Calculated properties

[r2SCAN+rVV10] intermetallic CoIrGa2 [Fm-3m, cubic], non-spin-polarized: K0 = 228 GPa
[r2SCAN+rVV10] GeOsS [P212121, orthorhombic]: K0 = 178 GPa